First-principles data

Compound  System  Theory  Remark  Migration barrier of the Ge_Rh–V_Rh complex in the [-101] direction [eV]  Migration barrier of the Ge_Rh–V_Rh complex in the [1-21] direction [eV]
Ge interface diffusion at the Rh(111) ∥ α-quartz SiO₂(0001) CSL interface (O-terminated)  domain-matched at 13:4 surface unit cells, 13.9° twist, SiO₂ carrying strains of -1.5% and -1.5%  GGA-PBEsol  the same calculation in r2SCAN missed its lab check; an idealized interface  2.44  2.44